Calculated properties

1. HfWCN (space group P3m1, #156): PBEsol ΔHf -0.48 eV per atom